DFT results

According to r²SCAN+rVV10//rev-vdW-DF2, Si3H8* → SiH3SiH2SiH2* + H* on NiSi(111), Ni/Si termination, 1.9 OCH(CH3)CH2NMe2 per nm² precoverage (1.54 nm² cell, dmap: 1-dimethylamino-2-propoxide) (remark: the same calculation in rev-vdW-DF2 missed its lab check on clean surfaces' barriers; an adsorbed state may be short-lived; it may split as it lands; the layer has a lower arrangement that the search missed; getting through the layer probably has a higher barrier; no saddle, as the path falls straight to the products; the top lies below the separated reactants or products) has an E_a along the proposed path (from the adsorbed reactant) of -0.18 eV. According to r²SCAN+rVV10//rev-vdW-DF2, the reaction Ru(cymene)(chd)* → Ru(cyclo[CH2CHCHCHCHCH])(cymene)* + H* on Ru(10-15) precovered with 11.8 H per nm² (1.69 nm² cell, chd: 1,3-cyclohexadiene, cymene: p-cymene) (remark: the same calculation in rev-vdW-DF2 missed its lab check on clean surfaces' barriers; an adsorbate's ring lies on the surface, and has nearly left its metal; an adsorbed state may be short-lived; it may split as it lands; no saddle, as the path falls straight to the products) has an E_a along the proposed path (from the adsorbed reactant) of 0.09 eV. At the RPBE//rev-vdW-DF2 level, the reaction Al(CH3CH(CH2)CH3)2(Me-amd)* → Al(CH3CH(CH2)CH3)2* + Me-amd* on Al/Cu-terminated η2-CuAl(001) (axes b < c < a) (Me-amd: N,N'-dimethylacetamidinate) (remark: no saddle, as the path falls straight to the products; the reactant is unbound in this method, so this means little; the top lies below the separated reactants or products) shows an E_a along the proposed path (from the adsorbed reactant) of -0.10 eV. At the rev-vdW-DF2 level, the reaction Sc(MeCp)3* → Sc(MeCp)2* + (MeCp)* on Al/Sc-terminated Al3Sc(111) precovered with 2.0 (MeCp) per nm² (cell cross-section 2.03 nm^2) (remark: this method missed its lab check on clean surfaces' barriers; the surface itself rearranges; the barrier may be too high, as the path starts above the reactants' lowest state; the layer rearranges into a higher form than its reference, and a lower one may exist; no saddle, and the path may rise further) shows an E_a along the proposed path (from the adsorbed reactant) of 0.47 eV. At the r²SCAN+rVV10//rev-vdW-DF2 level, H2* → 2 H* on Rh(100) (remark: the same calculation in rev-vdW-DF2 missed its lab check; it probably has a faster way to split; no saddle was found on the path) shows an E_a along the proposed path (from the adsorbed reactant) of 0.03 eV and a highest energy on the proposed pathway, relative to the vapor-phase reactant of -0.05 eV. At the rev-vdW-DF2 level, Si2H6(ads) → 2 SiH3(ads) on Ti5Si3(0001) with Si/Ti termination (remark: this method missed its lab check; the program warned about an electronic state; it probably has a faster way to split; no saddle, as the path falls straight to the products; the top lies below the separated reactants or products) shows an E_a along the proposed path (from the adsorbed reactant) of -0.09 eV and a highest energy on the proposed pathway, relative to the vapor-phase reactant of -2.61 eV. At the optB88-vdW//rev-vdW-DF2 level, the decomposition of surface-bound MoOCl4 to surface-bound MoCl4 and O on Mo(321) with 16.2 coadsorbed B atoms per nm² (cell cross-section 1.11 nm^2) (remark: the same calculation in rev-vdW-DF2 missed its lab check on clean surfaces' barriers; it may split as it lands; the search may have missed a lower arrangement of the layer; the barrier may be far too high, as the top wasn't joined to the reactant; no saddle, as the path falls straight to the products) shows an E_a along the proposed path (from the adsorbed reactant) of 0.58 eV. According to optB88-vdW//rev-vdW-DF2, the reaction Al(C2H5)(Cp)* → Al(Cp)* + C2H5* on Al-terminated D023-ZrAl3(110) (remark: the same calculation in rev-vdW-DF2 missed its lab check; no saddle, as the path falls straight to the products; the top lies below the separated reactants or products) has an E_a along the proposed path (from the adsorbed reactant) of -0.02 eV. At the optB88-vdW//rev-vdW-DF2 level, the reaction Ir(C2H4)2(Cp)* → Ir(C2H4)(Cp)* + C2H4* on Ir(111) precovered with 1.2 (Cp) per nm² (cell cross-section 1.61 nm^2) (remark: the same calculation in rev-vdW-DF2 missed its lab check on clean surfaces' barriers; no saddle was found on the path) shows an E_a along the proposed path (from the adsorbed reactant) of 1.58 eV and a highest energy on the proposed pathway, relative to the vapor-phase reactant of 0.54 eV. According to RPBE//rev-vdW-DF2, the reaction AlCpI* → AlI* + (Cp)* on Al-terminated Ni2Al3(10-11) (remark: the barrier may be far too high, as the top wasn't joined to the reactant; no saddle, as the path falls straight to the products) has an E_a along the proposed path (from the adsorbed reactant) of 0.16 eV. At the RPBE//rev-vdW-DF2 level, the reaction Hf(HN(CH3)2)(N(CH3)2)(NH2)(Cp)* → Hf(N(CH3)2)(NH2)(Cp)* + HN(CH3)2* on Hf/N-terminated HfN(100) (remark: the barrier may be far too high, as the path may not begin at the reactant's lowest pose; no saddle, as the path falls straight to the products) shows an E_a along the proposed path (from the adsorbed reactant) of 0.04 eV. At the optB88-vdW//rev-vdW-DF2 level, the reaction Mo((CH3)3CN)(N(CH3)2)2* → Mo(N(CH3)2)2* + (CH3)3CN* on Si-terminated Mo5Si3(110) (remark: the same calculation in rev-vdW-DF2 missed its lab check; no saddle was found on the path) shows an E_a along the proposed path (from the adsorbed reactant) of 0.43 eV.